DFT results

- Sc3SbIn2F14 (#44): r2SCAN atomic volume 15.2 Å^3/atom
- RhAu8 (#139), [001] axis strained uniaxially by -1.5%: PBEsol D(E) averaged from about 0.2 eV below to about 0.2 eV above EF 0.531 states/eV per atom, E(ε) − E(0) 0.344 meV per atom, uniaxial stress (tension positive) -0.469 GPa
- Tl2SnBr6 (Fm-3m): SevenNet-l3i5 (machine-learned potential) atomic volume 34.9 Å^3/atom
- Cs2TlCl5 (I4mm): PBEsol E_onset (α = 10 μm⁻¹) 2.908 eV, optical reflectance for 589 nm light 11.08 %, refractive index at 589 nm 1.998, 589 nm extinction coefficient 0.000, refractive index at 193 nm 2.184, 193 nm extinction coefficient 0.250